Computed values

Q: What does r²SCAN give for the (0001) surface of SrLa4Ti4O15 (space group P321)?
A: The surface energy is 0.8 J/m^2.

Task: estimate the GGA-PBEsol result for Sn4P3S(100) (space group Pm-3m).
Answer: surface energy 0.4 J/m^2